First-principles data

Compound; Space group; Theory; Maximum local spin moment [μB]
SnCoO3; R-3; PBE; 2.568